Within DFT (PBEsol), Ti3AuN (space group P63/mmc, no. 194) is found to have a ρ(300 K) of 55 μΩ·cm. Mg2Bi2O7 (space group C2/m, no. 12) was studied in HSEsol, where its theoretical electronic band gap equals 2.2 eV. Within M06-2X, MgPbBr4 (space group P2/m, no. 10) is found to have a theoretical electronic band gap of 6.1 eV. Within LAK, MgBeZn2Se4 (space group R3m, no. 160) is found to have a direction-averaged hole mass m_h (harmonic mean) of 0.460 m0. Pb3CdTe4 (space group Pmmm, no. 47) (+2% biaxial strain in the (001) plane) was studied in DFT (PBEsol), where its strain-induced change in total energy equals 6.860 meV per atom and its average in-plane stress (tensile positive) equals 1.669 GPa. Lu2S (space group P4/nmm, no. 129) was studied in HSE06 hybrid DFT, where its theoretical electronic band gap equals 0.0 eV. K2SrZn2S4 (space group C2/m) was studied in SCAN0, where its theoretical electronic band gap equals 4.1 eV. CaLaAuGa (space group F-43m) was studied in RPA@r2SCAN, where its enthalpy of formation equals -0.6 eV atom⁻¹. SrAu4In (space group F-43m, no. 216) was studied in r2SCAN-L, where its enthalpy of formation equals -0.4 eV atom⁻¹. Within PET-OMAD-S (machine-learned potential), ZrTiPd2Si4 (space group P4mm, no. 99) is found to have a B_0 of 134 GPa. Within HSE06 hybrid DFT, alpha-PbO2 (space group Pbcn) (-0.5% uniaxial strain along [100]) is found to have a theoretical smallest direct gap of 0.353 eV, a strain-induced change in total energy of 0.099 meV per atom and a uniaxial stress (tension positive) of -0.503 GPa. Within HSE06 hybrid DFT, ScInSb2Se6 (space group R3m, no. 160) is found to have a theoretical electronic band gap of 0.6 eV. CuIrGa2 (space group Fm-3m, no. 225) was studied in DFT (PBEsol), where its volume equals 14 Å3/atom. Ba2Br5 (space group Ibam, no. 72) was studied in PET-MAD-S 1.6 (machine-learned potential), where its minimum optical phonon frequency ω_min at the Γ point (imaginary modes negative) equals 42.76 cm-1. Within HSE06 hybrid DFT, Zr3N2 (space group R3m, no. 160) (remark: doubtful: it includes the strain energy of another functional's geometry) is found to have an enthalpy of formation of -1.4 eV atom⁻¹. WGe5C6 (space group C222, no. 21) was studied in DFT (PBEsol), where its volume equals 12 Å3/atom.